According to LDA, the (010) surface of Ga3AlAs4 (gallium aluminum arsenide) [Cm] (5.9 Å thick) has a specific surface energy of 0.78 J/m^2.
At the PBEsol level, the (001) rutile GeO2 surface [P42/mnm] (4.3 Å thick) shows a specific surface energy of 2.39 J/m^2.
According to PBE, the (11-20) surface of hcp Ru [P63/mmc] (9.5 Å film) has a specific surface energy of 3.44 J/m^2.
At the PBE level, the (110) surface of LiFe2ZnAs2 (lithium iron zinc arsenide) [Pmma] (5.8 Å thick) (remark: doubtful: it includes the strain energy of another functional's geometry) shows a specific surface energy of 1.19 J/m^2.